clean MgO(100) slab, surface Mg atom (bonded to 3 O, and to C of the adsorbate; 0.5 Å above the adsorbate-free surface's top heavy atom) beside the adsorbed product of the step AlMe3 → AlMe2* + Me*, coverage 0.71 per nm² / r2SCAN ΔSCF on r2SCAN+rVV10 geometries (remark: its lab check passed, but had no case like this; its calibration, in a metal, may not carry over; the product may have lower forms) / core-level Mg 2p3/2 binding energy (from the vacuum level of the adsorbate-free surface, calibrated to one measured line) 53.00 eV